Computed values

Task: estimate the DFT-HSE06 result for the (100) facet of CeTiGe (P4/nmm) (film thickness 4.0 Å).
Answer: net spin moment 0.74 μ_B/atom

Q: What does DFT-PBEsol give for the (010) facet of V$_{5}$Mn$_{6}$Si (Cmmm) (film thickness 6.0 Å) (remark: doubtful)?
A: The net spin moment is 0.32 μ_B/atom.

Task: estimate the DFT-PBEsol result for the (110) facet of MgTm (Pm$\bar{3}$m) (film thickness 5.4 Å).
Answer: net spin moment 0.59 μ_B/atom

Task: estimate the DFT-PBEsol result for the (111) surface of Fe3Sn (Pm-3m) (6.5 Å film) (remark: doubtful).
Answer: net spin moment 1.73 μ_B/atom

Q: What does LDA+U give for VSn$_{2}$O$_{6}$ (C2/m)?
A: The net spin moment is 0.11 μ_B/atom.

Q: What does vdW-DF-C09 give for Ti2CrCo (Fm-3m)?
A: The net spin moment is 0.14 μ_B/atom.

Task: estimate the rVV10 result for ZrTiVSe$_{6}$ (Cm).
Answer: net spin moment 0.13 μ_B/atom

Q: What does DFT-HSE06 give for the (10$\bar{1}$0) facet of La$_{2}$Fe$_{3}$ (P$\bar{3}$m1) (film thickness 10.5 Å)?
A: The net spin moment is 1.24 μ_B/atom.

Task: estimate the DFT-r2SCAN result for Co4PdPt5Ni2 (P1).
Answer: net spin moment 0.96 μ_B/atom

Task: estimate the N12 result for the (11$\bar{2}$0) facet of MnPdS$_{2}$ (R$\bar{3}$m) (film thickness 9.3 Å).
Answer: net spin moment 0.69 μ_B/atom

Q: What does PBEsol+SOC give for Pd$_{3}$Ni (P6$_{3}$/mmc)?
A: The net spin moment is 0.47 μ_B/atom.

Task: estimate the rVV10 result for the (100) surface of CeAu₄Zn₂ (I4/mmm, no. 139) (3.5 Å film).
Answer: net spin moment 0.17 μ_B/atom

Task: estimate the DFT-HSE06 result for a 2D sheet of Cl₆IrLi₂ (#148) (1 layer).
Answer: net spin moment 0.11 μ_B/atom

Task: estimate the DFT-PBEsol result for the (110) facet of TiNbVSn (F$\bar{4}$3m) (film thickness 6.8 Å).
Answer: net spin moment 0.16 μ_B/atom

Q: What does DFT-HSE06 give for V$_{2}$Co$_{2}$PtNi$_{3}$ (I4mm)?
A: The net spin moment is 0.61 μ_B/atom.

Task: estimate the HSE06+D3(BJ) result for TaVCdBr6 (Cm).
Answer: net spin moment 0.09 μ_B/atom